First-principles data

Calculations on In2SnBi3 (space group P21/m) with r2SCAN+rVV10 yield a bare intraband plasma frequency ħω_p of 5.91 eV, a minimum unscreened plasma energy over polarizations of 5.21 eV, a lowest plasmon energy of 12.67 eV, a negative of the ratio of the real to the imaginary part of the permittivity at 633 nm of 1.5, an α_s (opaque sample) of 16 % and a visible light transmission (VLT) through a 10 nm film of 14 %.